First-principles data

compound & symmetry & system & theory & remark & defect formation energy [eV] \\
\hline
Rh3RuCa2Si4 & #115 & neutral Rh self-interstitial, 30-atom host supercell, chemical potentials taken from the elemental phases & SCAN & doubtful: it includes the strain energy of another functional's geometry & 1.00 \\
MnTi2Te6 & #164 & neutral Ti-on-Mn antisite defect, 36-atom host supercell, chemical potentials taken from the elemental phases & BEEF-vdW & doubtful: it includes the strain energy of another functional's geometry & -1.12 \\
Pb8S3SeTe4 & R-3m & neutral Te vacancy (site 1 of 2), 32-atom cell, from the pure elements & PBEsol & - & 1.93 \\
orthorhombic NiTiSi & - & neutral Si vacancy defect, 24-atom host supercell, chemical potentials taken from the elemental phases & WC & doubtful: it includes the strain energy of another functional's geometry & 4.10 \\
Ga2PBi & #122 & neutral Bi vacancy defect, 32-atom host supercell, chemical potentials taken from the elemental phases & PET-MAD-S 1.6+D3(BJ) (machine-learned potential) & - & 2.69 \\
Y2VIr3 & R-3m & neutral Ir-on-V antisite, 24-atom cell, from the pure elements & r2SCAN & - & 0.64 \\
MoW3S7Se & #6 & neutral W-on-S antisite defect (site 5 of 7), 24-atom host supercell, chemical potentials taken from the elemental phases & rVV10 & - & 6.28 \\
ReMo3S4Se4 & #25 & neutral interstitial H atom, 24-atom host supercell, chemical potentials taken from the elemental phases & SCAN & doubtful: it includes the strain energy of another functional's geometry & 1.44 \\